Calculated properties

2H-AlN, substitutional Zr impurity at the Al site adjacent to the Al vacancy, charge -1, spin 1/2, about C1 symmetry, nucleus: N with 3 Al at 1.87 to 1.89 Å, with the most spin
functional: HSE06
p-projected spin magnetization within the atom's PAW sphere: 0.522 electrons

CH$_{3}$CH$_{2}$I(ads) → CH$_{2}$CH$_{2}$I(ads) + H(ads) on Rh(111) at an I precoverage of 5.0 nm⁻², A = 1.01 nm²
functional: r²SCAN+rVV10//rev-vdW-DF2
remark: the same calculation in rev-vdW-DF2 missed its lab check on clean surfaces' barriers; the slab's lower magnetic state isn't used
forward activation barrier from the adsorbed reactant: 1.11 eV
transition-state energy relative to the gas-phase reactant: 0.38 eV
ΔE$_{TS}$ relative to the clean surface (gas-phase reference for both): 1.74 eV

N on O's site near the interface of amorphous Al2O3 on amorphous InGaZn4O7, 2.3 Å into the amorphous Al2O3 from interface 1, at a site bonded to 4 Al
functional: HSE06
remark: one site in one model; a metastable level; this method missed its lab check
Fermi level above the amorphous InGaZn$_{4}$O$_{7}$ VBM at which charge states +1 and 0 have equal formation energy: 1.72 eV
E$_{c}$ − E(+1/0), amorphous InGaZn$_{4}$O$_{7}$: 0.75 eV
Fermi level above the amorphous Al$_{2}$O$_{3}$ VBM at which charge states +1 and 0 have equal formation energy: 1.70 eV
E$_{c}$ − E(+1/0), amorphous Al$_{2}$O$_{3}$: 3.74 eV

CuAl2 (I4/mcm), free-standing 1.12 nm thick (101) film, 18 atomic layers, both faces Al-terminated and cut 0.34 Å above the next Cu layer, with 4.3 O atoms/nm² adsorbed in an ordered layer on the top face
functional: PBEsol on rescaled r²SCAN geometries
remark: not checked against measurements; for the clean film: partly reconstructed from the ideal cut
energy of adsorption per oxygen atom from 1/2 O$_{2}$, negative when bound, neglecting zero-point vibrations: -3.61 eV

diffusion of the pair of substitutional Ge and a vacancy on Al sites along the Σ5 (210)[001] symmetric tilt grain boundary in L12 Al3Sc
functional: RPBE
remark: not checked against measurements
migration barrier along [001]: 1.01 eV
migration barrier along [1$\bar{2}$0]: 1.01 eV
lowest-direction migration energy relative to bulk: -0.04 eV
migration barrier in the easiest direction minus the bulk's, plus the segregation energy: -1.17 eV

(101) surface of α-cristobalite SiO$_{2}$ with 4.9 Q³ silanols per nm², reaction O-H* + SiF4 → O-SiF3* + HF (first ligand exchange), simulation cell of area 1.63 nm²
functional: transition-state theory on HSE06-D3(BJ)//r²SCAN+rVV10 with a CCSD(T) cluster correction
remark: r2SCAN+rVV10 missed its lab check on barriers
log10(r/s⁻¹) per free site from the gas at 1 Torr and 100 °C: -8.8
log10(r/s⁻¹) per free site from the gas at 1 Torr and 200 °C: -6.8
log10(r/s⁻¹) per free site from the gas at 1 Torr and 300 °C: -5.5
log10(r/s⁻¹) per free site from the gas at 1 Torr and 400 °C: -4.6
log10(k/s⁻¹) from the adsorbed state at 100 °C: -1.6
log10(k/s⁻¹) from the adsorbed state at 200 °C: 1.0

rhombohedral LiNbO$_{3}$ (R3c), substitutional Sc impurity at the Li site, atoms exchanged with reservoirs of the pure elements
functional: HSE06
remark: a hybrid suits this metal reservoir poorly; not checked against measurements
E$_{form}$ (E$_{F}$ at midgap): -5.08 eV
most stable charge state with the Fermi level at midgap: 2 e
defect formation energy of the +2 charge state for E$_{F}$ at the valence band edge: -10.21 eV
defect formation energy of the +1 charge state for E$_{F}$ at the valence band edge: -5.69 eV

adsorbed H$_{2}$O on Al-terminated Ni$_{2}$Al$_{3}$(10$\bar{1}$1)
functional: detailed balance with unit sticking on r²SCAN+rVV10//rev-vdW-DF2
remark: the same calculation in rev-vdW-DF2 missed its lab check on binding energies
log10 of the rate constant for desorption in s⁻¹ at 200 °C: 6.8
log10 of the rate constant for desorption in s⁻¹ at 300 °C: 8.2
log10 of the rate constant for desorption in s⁻¹ at 400 °C: 9.1

AlP (F-43m), Zn on Al's site at the Al core of the 30° Shockley partial, Burgers vector 1/6⟨112⟩, line along ⟨110⟩, glide plane (111), core structure: glide set, with its core atoms paired along the line, one defect per 15.5 Å of line
functional: HSE06 on r²SCAN geometries
remark: the same calculation in r2SCAN missed its lab check in Si; includes the potential of a charged line, which depends on the cell
defect–dislocation binding energy at E$_{F}$ = E$_{V}$ + 1.21 eV, positive for attraction: 1.32 eV
defect–dislocation binding energy at E$_{F}$ = E$_{V}$ + 2.28 eV, positive for attraction: -0.02 eV

H-adsorbed Nb(110) (θ = 9.8 H/nm², initially adsorbate-free surface), cell area 0.92 nm²
functional: r²SCAN+rVV10
mean net atomic charge (Bader) before modification, surface Nb that gains 2 added H neighbours: -0.10 e
q_Nb from Bader analysis, averaged over surface Nb with 2 bonded added H, after modification: 0.34 e
average backbond length to Nb before the modification for surface Nb bound to 2 of the added H (intact backbonds only): 2.827 Å
mean Nb–Nb back-bond length after modification, intact back bonds of surface Nb bonded to 2 added H: 2.848 Å

cubic BAs (F-43m), Ta on B's site
functional: DD-RSH-CAM
remark: unreliable, as a larger cell changes the relaxation energy greatly
Franck–Condon relaxation energy on electron trapping by the +1 charge state: 0.08 eV

α-Ga$_{2}$O$_{3}$ (R-3c) doped with Mo on 3.12% of the Ga sites (1.3×10²¹ cm⁻³), periodically repeated neutral dopants, lattice constants fixed at the undoped r2SCAN values, no SOC
functional: r2SCAN
remark: not checked against measurements
average energy of the spin-minority Mo d-derived level within the conduction band, referenced to the valence-band maximum: 5.68 eV
minority-spin Mo d conduction-band level bottom above the VBM: 5.54 eV
top of the minority-spin Mo d-derived conduction-band states, measured from the valence band maximum: 5.86 eV
occupation of the minority-spin Mo d state in the CB: 0.0 %
Mo character of the minority-spin Mo d resonance in the conduction band: 72 %

wet-etch step in which aqueous F⁻ breaks the Ge-Sn bond of the GeSn cluster model GeH$_{2}$(OH)-SnH$_{3}$, 3 more waters included explicitly, 1 mol dm⁻³ etchant, proceeds directly with no adduct
functional: ωB97M-V/SMD//B3LYP-D4
remark: this method missed its lab check; the change with temperature is unreliable
log10 of the pseudo-first-order Eyring rate constant per bond in s⁻¹ at 80 °C and 1 mol/L etchant: -6.9

rhombohedral BaTiO$_{3}$ (R3m), substitutional Na impurity at the Ba site
functional: r²SCAN with HSE06 band edges
remark: a further charge may be stable; this method missed its lab check
most positive thermodynamically stable charge state: 1 e
lowest stable net charge: -1 e

hydroxylated (0001) surface of hexagonal La$_{2}$O$_{3}$ with 10.0 OH groups per nm², reaction O-Zr(NEtMe)3* + H2O → O-Zr(NEtMe)2(OH)* + HNEtMe (co-reactant's ligand exchange; following O-H* + Zr(NEtMe)4 → O-Zr(NEtMe)3* + HNEtMe; the grafted Zr is bonded to one O and one OH of the surface), surface supercell of 1.20 nm²
functional: rev-vdW-DF2//r²SCAN+rVV10
remark: not checked against measurements
adsorption energy before reaction (negative if bound): -0.78 eV
reaction energy ΔE, separated reactants → separated products: -0.21 eV
E(adsorbed products) − E(separated reactants), before desorption: -1.29 eV
E$_{des}$ (product): 1.08 eV

reaction Ni(iPr-amd)2(g) + 6 SiH2I2(g) → NiSi2(s) + 2 CH3CH(CH3)NC(CH3)NC(CH3)CH3(g) + 4 SiHI3(g) + 5 H2(g), iPr-amd: N,N'-diisopropylacetamidinate
functional: ωB97M-V with measured sublimation enthalpies and rev-vdW-DF2's formation energy of the solid
remark: this method missed its lab check
enthalpy change of the reaction at 298 K: -0.71 eV

monoclinic ZrO$_{2}$, substitutional Tc impurity at the Zr site, net magnetization 1 μB (q = -2), 2 μB (q = -3)
functional: HSE06
remark: the spin is unsure; a lower electronic state was found; one charge is never the lowest (negative U); one vibration describes it poorly; from an extrapolated curve; such values missed their lab check
Huang–Rhys factor in charge state -3, starting from the geometry of charge state -2: 80

hydroxylated ($\bar{1}$11) face of monoclinic-phase HfO$_{2}$ bearing 2.3 terminal and 2.3 bridging OH groups per square nanometer, Al atom (bonded to H and 2 C, and to 2 O of the surface) of intact adsorbed AlHMe2, at a coverage of 0.76/nm²
functional: r²SCAN+rVV10
remark: a bond of the surface opens
length of the Al–H bond: 1.78 Å
minimum bond distance r$_{min}$(Al–C): 1.98 Å
longest Al–C bond: 2.06 Å
closest Al–O contact distance to the surface: 1.86 Å
maximum Al–O bond distance to the substrate: 1.96 Å
height above the topmost non-hydrogen atom of the adsorbate-free surface: 0.5 Å

amorphous In-Ga mixed oxide with a molar In-to-Ga ratio of 2:1, In atom (bonded to 6 O; 2.75 Å from the defect) at interstitial H (charge +1; as a hydroxyl; nearest metals In at 2.3 Å, In at 2.6 Å, In at 2.7 Å, In at 2.7 Å and Ga at 3.0 Å)
functional: r2SCAN
remark: such values missed their lab check, which had only other elements; a learned potential made the glass
quadrupole coupling constant C_Q of ¹¹⁵In: 188 MHz
electric field gradient asymmetry parameter: 0.67

non-crystalline In–Ga–Zn oxide with [In]:[Ga]:[Zn] = 5:1:6, Zn atom (bonded to 5 O at 1.95 to 2.38 Å), defect-free, melt-quenched sample 7
functional: r²SCAN with semicore states
remark: such values missed their lab check; a learned potential made the glass
⁶⁷Zn quadrupolar coupling constant C_Q: -14.2 MHz

C (Fd-3m), Be on C's site next to a vacancy of C, net spin 2 μB at charge -2 and 1 μB at charge -3
functional: HSE06
remark: an unsure charge correction; such energies were too low in their lab check
vertical PL energy, conduction band electron captured by the defect at q = -2: 0.23 eV
vertical optical ionization energy, electron to the conduction band, initial charge state -3: 0.52 eV
E$_{em}$ for hole capture at q = -3 (vertical, if radiative): 4.77 eV
E$_{opt}$ (vertical), hole photoionization to the valence band from charge -2: 5.06 eV

amorphous In-Zn mixed oxide with a molar In-to-Zn ratio of 1:2, In atom (bonded to 4 O and 1 H; to 5 O without the defect; 1.96 Å from the defect) at an O vacancy holding one H (charge +1; as H on metal; the missing O was bonded to 2 In and 2 Zn; nearest metals Zn at 1.9 Å, In at 2.3 Å, Zn at 2.6 Å, In at 2.7 Å and Zn at 3.1 Å)
functional: HSE06 on r²SCAN geometries
remark: such values missed their lab check, which had only other elements; a learned potential made the glass; the sign means little, as η is near 1
quadrupole coupling constant C_Q of ¹¹⁵In: 286 MHz

H-covered Si(110) with one adatom bound to each topmost Si, etch step (*Si)(*SiH)2SiI + I2(g) → (*Si)(*SiH)SiI2 + *SiHI (I2 breaking the Si-Si chain bond), in-plane cell area of 1.25 nm²
functional: r²SCAN+rVV10
remark: not checked against measurements
reactant adsorption energy (negative if bound): -0.43 eV
reaction energy ΔE$_{r}$ (product relative to isolated reactants): 1.49 eV
energy of reaction from isolated reactants to product at the most favorable site sampled: 0.84 eV

amorphous In-Ga-Zn oxide (In:Ga:Zn = 3:1:1), O atom (bonded to 2 In and 2 Zn at 1.97 to 2.14 Å), defect-free, quenched sample 6
functional: LAK on r²SCAN geometries
remark: such values missed their lab check; a learned potential made the glass
¹⁷O quadrupolar coupling constant C_Q: 3.01 MHz